Simulation summary

DFT-HSE06 run on dicalcium ferrite in Ima2, no. 46 finished: calculated minimum direct energy gap = 3.33 eV
r²SCAN+U run on Na2NiPtO4 in P2/m, no. 10 finished: calculated minimum direct energy gap = 1.46 eV, calculated E_gap with SO coupling = 1.48 eV
DFT-r2SCAN run on PdCd2Ga in P63/mmc, no. 194 finished: absorption cross section per unit volume of a small sphere in water from 400 to 700 nm = 13 μm²/μm³, absorption cross section per unit volume of a small sphere in water from 700 to 1350 nm = 4.1 μm²/μm³
r²SCAN shifted to the HSE06 gap run on CsH3As4O12 in P1, no. 1 finished: refractive index n (λ → ∞) = 1.67, electronic dielectric constant = 2.79, 589 nm refractive index = 1.69, birefringence in the long-wavelength limit = 0.033, 589 nm birefringence = 0.032, V-number = 52